Ge-O bond-breaking step in wet etching of GeO2 (modeled by the Ge(OH)3-OGe(OH)3 cluster) by liquid water, associative route in pure H₂O, 6 explicit waters in addition to the reactants by r2SCAN-D4/SMD//B3LYP-D4 (remark: this method missed its lab check) → Gibbs energy of the reactant complex relative to the separated reactants (25 °C) -9.9 kJ/mol, Gibbs energy of the first transition state relative to the separated reactants (Ge-O forms, 25 °C) 6.6 kJ/mol, Gibbs energy of the first intermediate relative to the separated reactants (adduct, 25 °C) 2.5 kJ/mol, Gibbs energy of the second intermediate relative to the separated reactants (adduct, 25 °C) 20.2 kJ/mol, Gibbs energy of the third intermediate relative to the separated reactants (adduct, 25 °C) 16.0 kJ/mol, Gibbs energy of the fourth transition state relative to the separated reactants (Ge-O breaks, 25 °C) 17.9 kJ/mol
reaction of water with Si(OH)3–CH2Si(OH)3 (model compound for SiC or SiCO) that cleaves the Si–C linkage in aqueous solution, associative route in pure H₂O, 3 explicit waters in addition to the reactants by ωB97M-V/SMD//B3LYP-D4 (remark: this method missed its lab check) → Gibbs energy of the reactant complex relative to the separated reactants (25 °C) 8.8 kJ/mol, Gibbs energy of the intermediate relative to the separated reactants (adduct, 25 °C) 103.0 kJ/mol, Gibbs energy of the second transition state relative to the separated reactants (Si-C breaks and 3 H transfers, 25 °C) 171.9 kJ/mol, Gibbs energy of the product complex relative to the separated reactants (25 °C) -73.2 kJ/mol
HCl-mediated Ga–As bond scission in the GaAs model cluster Ga(OH)2(H2O)-AsH2 in water, extra explicit H2O: 3, etchant: 1 mol/L, preassociated, pathway: metal binds incoming ligand first by DLPNO-CCSD(T)/CBS//B3LYP-D4 plus ωB97M-V/SMD solvation (remark: this method missed its lab check; includes the metal's uptake of water; the metal may hold too few waters) → Gibbs energy of the reactant complex relative to the separated reactants (25 °C) -27.6 kJ/mol, Gibbs energy of the first transition state relative to the separated reactants (Ga-Cl forms, 25 °C) -6.4 kJ/mol, Gibbs energy of the first intermediate relative to the separated reactants (with the bond whole and a new group other than water on the metal, 25 °C) -55.4 kJ/mol, Gibbs energy of the second transition state relative to the separated reactants (H transfer, 25 °C) 31.6 kJ/mol, Gibbs energy of the second intermediate relative to the separated reactants (with the bond whole and a new group other than water on the metal, 25 °C) -11.9 kJ/mol, Gibbs energy of the product complex relative to the separated reactants (25 °C) -37.7 kJ/mol
H3PO4-promoted aqueous-phase hydrolysis of the Si-O linkage in the Si(OH)2F-OSiH3 cluster representing SiO2, 3 extra explicit H2O, [etchant] = 1 M, associative pathway by PBE0-D3(BJ)/SMD//B3LYP-D4 (remark: this method missed its lab check) → Gibbs energy of the reactant complex relative to the separated reactants (25 °C) 9.1 kJ/mol
In-As bond-breaking step in wet etching of InAs (modeled by the In(OH)2(H2O)-AsH2 cluster) by liquid water, +6 explicit H2O, pure H2O, hydrolysis by r2SCAN-D4/SMD//B3LYP-D4 (remark: this method missed its lab check; includes the metal's uptake of water; the metal may hold too few waters) → Gibbs energy of the reactant complex relative to the separated reactants (25 °C) -29.7 kJ/mol, Gibbs energy of the first transition state relative to the separated reactants (2 H transfers, 25 °C) 62.0 kJ/mol, Gibbs energy of the intermediate relative to the separated reactants (with the bond whole and no new group other than water on the metal, 25 °C) 12.3 kJ/mol, Gibbs energy of the second transition state relative to the separated reactants (In-As breaks, 25 °C) 20.7 kJ/mol, Gibbs energy of the product complex relative to the separated reactants (25 °C) 14.5 kJ/mol
aqueous-phase oxidation of the Ge-Ge bond of GeH(GeH3)2-GeH3 (Ge cluster model) by H2O2 + HCl, 3 additional explicit water molecules, 1 M preassociated etchant, single-step oxidation by PBE0-D3(BJ)/SMD//B3LYP-D4 (remark: this method missed its lab check) → Gibbs energy of the reactant complex relative to the separated reactants (25 °C) 26.2 kJ/mol, Gibbs energy of the transition state relative to the separated reactants (2 Ge-O bonds form, Ge-Ge breaks, O-O breaks and H transfer, 25 °C) 131.9 kJ/mol, Gibbs energy of the product complex relative to the separated reactants (25 °C) -323.2 kJ/mol
the aqueous oxidation of the Si-Si bond of SiH(SiH3)2-SiH3 (a cluster model of silicon) by H2O2, 6 further explicit waters, etchant at 1 mol/L, multistep oxidation by ωB97M-V/SMD//B3LYP-D4 (remark: this method missed its lab check) → Gibbs energy of the reactant complex relative to the separated reactants (25 °C) 31.2 kJ/mol, Gibbs energy of the first transition state relative to the separated reactants (Si-O forms and 2 H transfers, 25 °C) 97.8 kJ/mol, Gibbs energy of the intermediate relative to the separated reactants (with the bond whole, 25 °C) 91.0 kJ/mol, Gibbs energy of the second transition state relative to the separated reactants (Si-O forms, Si-Si breaks, O-O breaks and H transfer, 25 °C) 122.7 kJ/mol, Gibbs energy of the product complex relative to the separated reactants (25 °C) -448.7 kJ/mol
oxidation of the Si–Ge bond in the SiGe cluster model SiH(GeH3)(OH)-GeH3 by ClO⁻ in water, etchant conc. 1 M, single-step oxidation, 3 added explicit H₂O by ωB97M-V/C-PCM//B3LYP-D4 (remark: this method missed its lab check) → Gibbs energy of the reactant complex relative to the separated reactants (25 °C) 21.5 kJ/mol, Gibbs energy of the transition state relative to the separated reactants (Si-O forms, Ge-O forms, Si-Ge breaks and O-Cl breaks, 25 °C) 36.6 kJ/mol, Gibbs energy of the product complex relative to the separated reactants (25 °C) -424.7 kJ/mol
HF-mediated Si–O bond scission in the SiO2 model cluster Si(OH)F2-OSiH3 in water, 2 extra explicit H2O, [etchant] = 1 M, associative pathway by LC-ωPBE-D3(BJ)/SMD//B3LYP-D4 (remark: this method missed its lab check) → Gibbs energy of the reactant complex relative to the separated reactants (25 °C) 21.4 kJ/mol, Gibbs energy of the first transition state relative to the separated reactants (Si-F forms and H transfer, 25 °C) 39.8 kJ/mol, Gibbs energy of the first intermediate relative to the separated reactants (adduct, 25 °C) 21.2 kJ/mol, Gibbs energy of the second intermediate relative to the separated reactants (adduct, 25 °C) 30.8 kJ/mol, Gibbs energy of the third transition state relative to the separated reactants (Si-O breaks, 25 °C) 41.3 kJ/mol, Gibbs energy of the product complex relative to the separated reactants (25 °C) 33.3 kJ/mol
cleavage of the Ge-H bond of Ge(SiH3)3-H (a cluster model of SiGe) by F⁻ with NH4⁺ in aqueous solution, direct mechanism with no adduct intermediate, 3 additional explicit waters, preformed etchant complex at 1 mol/L by LC-ωPBE-D3(BJ)/SMD//B3LYP-D4 (remark: this method missed its lab check) → Gibbs energy of the reactant complex relative to the separated reactants (25 °C) 24.6 kJ/mol, Gibbs energy of the transition state relative to the separated reactants (Ge-F forms, Ge-H breaks and H transfer, 25 °C) 160.1 kJ/mol, Gibbs energy of the product complex relative to the separated reactants (25 °C) 70.1 kJ/mol
aqueous cleavage of the Zn-O bond of Zn(OH)(H2O)2-OZn(OH)(H2O)2 (a cluster model of an oxide of In, Ga, Zn or Sn, such as IGZO or ITO) by HO2⁻ (keeping its O-O bond), explicit solvation by 3 further H2O, 1 mol dm⁻³ etchant, mechanism in which the metal first coordinates the new ligand by ωB97M-V/SMD//B3LYP-D4 (remark: this method missed its lab check; includes the metal's uptake of water; the metal may hold too few waters; forms with a further bridge, which can be much lower, were left out) → Gibbs energy of the reactant complex relative to the separated reactants (25 °C) -32.4 kJ/mol
In–O bond cleavage in In(OH)F(H2O)-OIn(OH)2(H2O) (a cluster model of In2O3) by HF together with H3O⁺ in aqueous solution, extra explicit H2O: 3, etchant: 1 mol/L, preassociated, pathway: metal binds incoming ligand first by ωB97M-V/C-PCM//B3LYP-D4 (remark: this method missed its lab check; includes the metal's uptake of water; the metal may hold too few waters; forms with a further bridge, which can be much lower, were left out) → Gibbs energy of the reactant complex relative to the separated reactants (25 °C) -174.0 kJ/mol, Gibbs energy of the first transition state relative to the separated reactants (In-F forms, 25 °C) -138.9 kJ/mol, Gibbs energy of the intermediate relative to the separated reactants (with the bond whole and a new group other than water on the metal, 25 °C) -190.8 kJ/mol, Gibbs energy of the product complex relative to the separated reactants (25 °C) -152.2 kJ/mol